Simulation summary

r2SCAN+rVV10 run on short-circuited metal-insulator-metal stack (metal: Pt(111), insulator: wurtzite Al0.67Sc0.33N(0001)), 8 cation planes thick, ordered alloy with zigzag chains of the rarer cation, fcc Pt strained to fit the film, abrupt single-domain model, polarized from bottom to top, with one added N atom in the layer of cation plane 5 from the bottom, one per 55 Å², neutral cell (remark: not checked against measurements) finished: defect formation energy of the additional N, from N2 at 0 K, without corrections = 3.17 eV, Bader electron transfer from the defect to the bottom electrode atoms = -0.06, electrons transferred from defect to top-electrode atoms (Bader) = -0.11, Bader charge of the added N = -1.32 e